When Cr1 Ni3 Se4 in P-43m, no. 215 is calculated with DFT (r2SCAN), the ⟨q_Bader⟩(Ni) is 0.35 e, the ⟨q_Bader⟩(Cr) is 1.02 e and the ⟨q_Bader⟩(Se) is -0.52 e.

When MnRuAs4 in P2/m is calculated with DFT (r2SCAN), the calculated E_gap is 0.0 eV.

When Cl6 Hf1 Ti1 in P-31c, no. 163 is calculated with r2SCAN+U+rVV10, the magnitude of CQ(Ti) is 26.5 MHz, the maximum titanium nuclear quadrupole resonance (NQR) frequency is 5.67 MHz, the Vzz at the Cl nucleus is -6.51 ×10²¹ V/m², the quadrupole asymmetry parameter for chlorine is 0.47, the magnitude of CQ(Cl) is 12.9 MHz and the maximum chlorine nuclear quadrupole resonance (NQR) frequency is 6.66 MHz.

We ran DFT (r2SCAN) on Al2 Hf1 Ti2 in P4/mbm, no. 127 and found that its plasma frequency is 1.48 eV, its Fermi velocity vF (rms) is 1.59 ×10⁵ m/s, its ρλ is 39.1 ×10⁻¹⁶ Ω m², its minimum plasma energy ħω_p is 1.21 eV, its largest principal plasma frequency is 1.92 eV and its product of bulk resistivity and mean free path (ρ0λ) along the optimal axis is 27.8 ×10⁻¹⁶ Ω m².